Computed values

compound, space group, method, K_0 [GPa], experiment
Sr3VO5, "P4212, No. 90", r2SCAN meta-GGA, 56, -
GaNbSi22O48, "P1, No. 1", r²SCAN+rVV10, 41, -
beta-W, -, r2SCAN meta-GGA, 316, "W (phase not stated): bulk modulus 310.6 GPa (273 K, isothermal, from single-crystal elastic constants)"
La3Ru, Pnma, r2SCAN meta-GGA, 38, -
Li2Mg3Al2Te2Se5, "P-3m1, No. 164", r2SCAN meta-GGA, 33, -
Cs2Hf12N15, C2/m, r2SCAN meta-GGA, 145, -
CuB2C8N8, "C2/m, No. 12", r²SCAN+rVV10, 22, -
MnIn15Te7Se16Br, "Cm, No. 8", r²SCAN+rVV10, 18, -
La2CdAs2P2, "P21, No. 4", r2SCAN meta-GGA, 66, -
Ni5OF8, P-1, r²SCAN+U, 102, -
CsBa4O4, Cmcm, r²SCAN+rVV10, 18, -
LiCu3HfS4, "P-43m, No. 215", r2SCAN meta-GGA, 53, -